| formula | symmetry | case | theory | remark | result | experiment |
|---|---|---|---|---|---|---|
| SnSiO4 | C2221 | (110)-oriented surface, 10.5 Å film | GGA-PBE | - | EA 5.84 eV | - |
| Ga3Al3P2As4 | P3m1 | Sn incorporated on the Al sublattice (Sn_Al) (next to 1 As and 3 P), 1 in 9 | PET-OMat-S (machine-learned potential) | - | ΔE_sub 1.48 eV | - |
| Nb-Al compound Nb3Al5 | Pmmm | In incorporated on the Al sublattice (In_Al) (site 1 of 4), 1 in 20 | GGA-PBEsol | - | ΔE_sub 0.82 eV | - |
| Cr2AlAs (chromium aluminum arsenide) | P21 | - | GGA-PBEsol | - | cell volume per atom 13.0 Å³ per atom | - |
| HfTiSi2 (hafnium titanium silicide) | P21/m | (010)-oriented surface, 3.7 Å film | GGA-PBE | - | N(E) within ~0.2 eV of EF 0.715 states/eV per atom | - |
| SbTe2 | P-3m1 | neutral antisite Te on the Sb sublattice (Te_Sb), 27-atom cell | WC | - | N(E) within ~0.4 eV of EF 0.512 states/eV per atom | - |
| W-Mo compound W2Mo3 | C2/m | (100)-oriented surface, 19.2 Å film | EAM (force field) | - | surface energy 2.54 J/m² | - |
| LiCuHf2Se5 (lithium copper hafnium selenide) | Cmcm | freestanding sheet, 1 layer | GGA-PBEsol | - | theoretical lowest direct band-gap energy E_dir 0.311 eV | - |
| TaNbCN | Pmm2 | neutral H interstitial defect (H_i), 32-atom cell, from the pure elements | GGA-PBEsol | - | defect formation energy -0.11 eV | - |
| YNi2B2C | I4/mmm | (100)-oriented surface, 5.3 Å film | GGA-PBE | - | N(E) within ~0.2 eV of EF 0.539 states/eV per atom | - |
| Mg2CdZn3O6 | P3m1 | B dopant on a Zn site (site 1 of 3), 1 of 9 replaced | GGA-PBEsol | doubtful | total spin moment ms of the cell 0.122 Bohr magnetons; largest on-site spin moment 0.007 Bohr magnetons | - |
| Mn-Fe-Ni compound MnFeNi6 | Fm-3m | - | GGA-PBEsol | - | heat of formation -0.09 eV atom⁻¹ | - |
| SnSiGe2 | R3m | (11-20)-oriented surface, 4.1 Å film, hydrogen-capped | WC | - | theoretical lowest direct band-gap energy E_dir 2.075 eV | - |
| VMo3Te2S6 | Pm | - | rVV10 | - | theoretical E_gap 0.00 eV | - |
| SnSi4CGe4 | Cm | neutral Ge vacancy (site 4 of 4), 30-atom cell, from the pure elements | DFT-LDA | doubtful: it includes the strain energy of another functional's geometry | defect formation energy 1.81 eV | - |
| scheelite-type ZrSiO4 | - | neutral antisite Zr on the Si sublattice (Zr_Si), 24-atom cell, from the pure elements | GGA-PBE | doubtful | defect formation energy -1.33 eV | - |
| GeSi2N4 | P21/m | (010)-oriented surface, 7.5 Å film | WC | doubtful: it includes the strain energy of another functional's geometry | surface energy 2.58 J/m² | - |
| ZrTiO4 (zirconium titanium oxide) | - | slab cut parallel to the (001) plane, about 8 Å thick ({001} on the underlying tetragonal axes) | GGA-PBEsol | - | EA 3.81 eV | - |
| WMoO6 (tungsten molybdenum oxide) | Pmc21 | freestanding sheet, 2 layers | r²SCAN | doubtful | EA 6.98 eV | - |
| GaSe (gallium selenide) | - | freestanding sheet | GGA-PBE | - | EA 3.81 eV | - |
| FeB (iron boride) | I41/amd | - | DFT-LDA | - | net spin moment 0.69 μB/atom | FeB (FeB type, Pnma): saturation moment per atom 0.56 μB (bulk magnetic measurements) |
| Si2CGe | P3m1 | neutral Si vacancy defect (Vac_Si) (4-fold site), 36-atom cell | GGA-PBE | - | maximum change in position of a host atom 0.448 Å | - |
| zinc blende SiSn | - | (110)-oriented surface, 10.6 Å film, hydrogen-capped | GGA-PBE | - | EA 3.47 eV | - |
| VReSi4 (vanadium rhenium silicide) | C2/m | - | r²SCAN | - | N(E) within ~0.2 eV of EF 0.133 states/eV per atom | - |
| Pt3PdGeSi3 | Pm | Al incorporated on the Si sublattice (Al_Si) (next to 2 Ge, 1 Pd and 5 Pt), 16.7% Al | GGA-PBEsol | - | N(E) within ~0.4 eV of EF 0.240 states/eV per atom | - |
| NiFe | C2/m | (100) surface, 4.1 Å film | GGA-PBEsol | - | WF 4.99 eV | - |
| LaYO3 (lanthanum yttrium oxide) | C2/m | (001)-oriented surface, 11.4 Å film | vdW-DF-C09 | doubtful: it includes the strain energy of another functional's geometry | surface energy 1.07 J/m² | - |
| Ga5P3AsSb | Cm | neutral P vacancy defect (Vac_P) (site 2 of 3), 30-atom cell | r²SCAN | - | average outward breathing displacement of the defect's nearest neighbours -0.176 Å; maximum change in position of a host atom 0.426 Å | - |
| YScN2 (yttrium scandium nitride) | P4/mmm | - | r²SCAN | doubtful | electron effective mass m* 0.22 m0 | - |
| LiBaP (lithium barium phosphide) | P31m | Se incorporated on the P sublattice (Se_P) (next to 3 Ba and 6 Li), 1 in 9 | DFT-LDA | doubtful: it includes the strain energy of another functional's geometry | ΔE_sub -0.70 eV | - |
| TiHf2C2N | I4mm | - | RPBE | - | N(E) within ~0.4 eV of EF 0.239 states/eV per atom | - |
| bcc Mo | - | (110)-oriented surface, 8.9 Å film | revPBE | - | N(E) within ~0.2 eV of EF 0.964 states/eV per atom | - |